Computed values

Task: estimate the hybrid DFT (HSE06) result for ordered CdS0.5Se0.25Te0.25 [#121].
Answer: computed energy gap 1.6 eV